(O2)Sb(Cl2)F6 in P-1; r²SCAN+rVV10 shifted to the HSE06 gap; calculated E_onset − Eg: 0.06 eV; direct optical absorption onset E_onset at 10 μm⁻¹: 3.04 eV; direct absorption coefficient at 589 nm: 0.26 per μm; ideal PCE at 0.5 μm absorber thickness (direct transitions only): 6.8 %
Tm4Si2O7S3 in I4_1/amd; r2SCAN; average QTAIM atomic volume of Tm: 12.9 Å^3; average QTAIM atomic volume of Si: 2.7 Å^3; average QTAIM atomic volume of O: 12.7 Å^3; average QTAIM atomic volume of S: 25.5 Å^3
Na3InPa2Te6 in C2/m; r²SCAN+rVV10; electron occupation of the 5s subshell per indium atom: 1.8; occupied In 5s band center relative to the valence band maximum: -3.28 eV; electron occupation of the 5p subshell per indium atom: 1.3; electron occupation of the 6d subshell per protactinium atom: 2.5; electron occupation of the 5f subshell per protactinium atom: 1.8; occupied Pa 5f band center relative to the valence band maximum: -1.05 eV
Ba2CdF6 in Immm; r2SCAN; electron effective mass along a: 0.56 mₑ; effective electron mass in the b direction: 0.63 mₑ; electron effective mass along [001]: 0.66 mₑ